Simulation summary

tetragonal Hf₂Ir₂Co₂SnAl (space group P4̄m2, #115)
functional: DFT (LDA)
density of states within about 0.2 eV of the Fermi level: 0.759 states/eV per atom
spin polarisation near the Fermi level: -18.46 %
largest spin moment on one atom: 0.888 μB